With r²SCAN+U+rVV10, we obtain for rhombohedral MnGe$_3$O$_7$ (R$\bar{3}$) a crystal density of 5.17 g cm⁻³.

With DFT-r2SCAN, we obtain for orthorhombic NbMn$_2$Fe$_4$Ga$_6$ (Immm) a formation enthalpy of -0.18 eV/atom.